Calculated properties

Task: estimate the hybrid DFT (HSE06) result for a Te dopant on an As site in AsMgNi₂O₆ (space group R3, No. 146) (1 in 4) (remark: doubtful: the cell isn't fully relaxed).
Answer: DOS near E_F (about ±0.4 eV) 0.001 states/eV per atom, net μ_spin per cell 13 Bohr magnetons and maximum local spin moment 1.729 Bohr magnetons

Task: estimate the DFT (r2SCAN) result for a neutral Pt vacancy (site 3 of 4) in YSc2Pt9 (space group P4/mmm) (24-atom cell).
Answer: DOS near E_F (about ±0.4 eV) 0.629 states/eV per atom

Q: What does SG4 give for RuZnZr₂ (space group P4/mmm, No. 123)?
A: The DOS near E_F (about ±0.4 eV) is 0.583 states/eV per atom.

Task: estimate the MS-B86bl result for a Mn dopant on a Cu site in L12-ordered Au₃Cu (25% Mn).
Answer: DOS near E_F (about ±0.4 eV) 0.306 states/eV per atom, degree of spin polarisation around E_F -9.55 %, net μ_spin per cell 4.709 Bohr magnetons and maximum local spin moment 4.257 Bohr magnetons